Calculated properties

Ge8SiSn5 (Cm, no. 8), neutral V_{Ge} center (site 6 of 8), 42-atom cell, from the pure elements / BEEF-vdW (remark: doubtful: it includes the strain energy of another functional's geometry) / formation enthalpy 0.4 eV
RhAu2Bi4 (C2/m), neutral Bi-on-Rh antisite, 28-atom cell, from the pure elements / PET-MAD-S 1.6 (machine-learned potential) / formation enthalpy 1.7 eV
(10-10) Mn5Rh surface (P-62m, no. 189), 11.3 Å film / DFT-PBEsol (remark: doubtful: the cells may be in different spin or electronic states, so their differences needn't come from the stated change) / density of states within about 0.2 eV of the Fermi energy 1.344 states/eV per atom
Cd2SSe4Zn3 (R3m, no. 160), neutral V_{Zn} center (site 1 of 3), 30-atom cell / DFT (r2SCAN) / mean outward displacement of first-shell atoms from the defect site -0.074 Å / maximum atomic displacement in the host lattice 0.273 Å
(110) Ba2IrO6 surface (Fm-3m, no. 225), 11.4 Å film / hybrid DFT (HSE06) (remark: doubtful: it includes the strain energy of another functional's geometry) / specific surface energy 0.3 J/m^2
Cs2O4U (Cmmm, no. 65), neutral V_{U} center, 28-atom cell / r2SCAN+SOC (remark: doubtful: the moment doesn't fit the electron count, so bands are partly filled on this k-mesh) / total spin moment per cell 5.249 μ_B / highest spin moment of any atom 0.793 μ_B / maximum absolute local orbital moment 0.044 μ_B
(010) Ba4Ca2Sr3 surface (C2/m, no. 12), 13.3 Å film / r2SCAN+SOC / density of states within about 0.2 eV of the Fermi energy 1.472 states/eV per atom
Ti4Pt3NiGe4 (Amm2) / DFT (r2SCAN) / unit cell dimension a 4.145 Å / b 8.297 Å / c lattice constant 11.78 Å
Yb4As3 (I-43d), neutral Yb vacancy, 28-atom cell, Yb-rich / DFT-PBEsol / formation enthalpy 4.0 eV
Al2FeLiO6 (C2/m, no. 12) / hybrid DFT (HSE06) (remark: not the ground state) / highest spin moment of any atom 2.849 μ_B
Ir5Ru4V4 (I4/m, no. 87) / HSE12s / density of states within about 0.4 eV of the Fermi energy 0.586 states/eV per atom
BrI4Na5 (I4/mmm, no. 139) / PET-MAD-S 1.6 (machine-learned potential) / isotropic shear modulus μ (Hill approximation) 12.01 GPa / Young's modulus E in the Hill approximation 29.66 GPa / elastic stiffness c11 33.94 GPa / elastic stiffness c12 13.19 GPa / elastic stiffness c13 8.43 GPa / elastic stiffness c33 39.59 GPa
RbSb (P212121), (001) surface, 19.1 Å film / DFT (r2SCAN) / specific surface energy 0.2 J/m^2
Al4O2PbTi11 (P4mm, no. 99), middle pair / r2SCAN+rVV10 (remark: doubtful: it includes the strain energy of another functional's geometry) / energy of the pair relative to the two isolated defects 0.019 eV
(110) CoGaMnNb surface (F-43m, no. 216), 10.4 Å film / DFT (r2SCAN) (remark: doubtful: it includes the strain energy of another functional's geometry) / specific surface energy 1.9 J/m^2
Co3Al (Fm-3m), (110) surface, 5.9 Å film / WC / net magnetization 1.0 μ_B/atom
Ba4In6Sr (P-6m2, no. 187), Ga_{In} center (10-fold site), 1 in 18 / PET-OMat-S (machine-learned potential) / ΔE_sub 0.1 eV
NaTl2CrCl6 (P-3m1), (11-20) surface, 10.3 Å film / hybrid DFT (HSE06) / E_vac − E_VBM 7.8 eV
Ag3Sr5 (Fmmm, no. 69), neutral Ag_{i} center, 32-atom cell / DFT (r2SCAN) / maximum atomic displacement in the host lattice 0.782 Å
alpha-MoO3 (Pnma), Pd substituting for Mo, 25% Pd / r2SCAN+rVV10 / total spin moment per cell 2.056 μ_B / highest spin moment of any atom 0.866 μ_B
Ag5Lu (C2/m, no. 12) / r2SCAN+D3(BJ)+SOC / density of states within about 0.4 eV of the Fermi energy 0.383 states/eV per atom
B5CSi4Ti10 (Pm, no. 6) / PET-MAD-S 1.6 (machine-learned potential) / isotropic aggregate V_S 4.732 km s⁻¹ / Debye temperature derived from elastic moduli 661.0 K
(010) B2Ni5Zr surface (Immm, no. 71), 15.2 Å film / hybrid DFT (HSE06) / calculated E_gap 0.0 eV
(001) Bi2SSe2 surface (Pnma, no. 62), 5.8 Å film / DFT-PBEsol / specific surface energy 0.4 J/m^2